First-principles data

Calculations on orthorhombic SnGe2SiO8 (#65) (uniaxially strained by -1.6% along [010]) with r2SCAN yield a lattice parameter a of 6.209 Å, a b lattice parameter of 6.235 Å, a c-axis length of 5.877 Å, a mass per unit volume of 6.131 g/cm3, an avg. NN distance rNN of 1.850 Å and a minimum first-shell distance around Ge of 1.893 Å.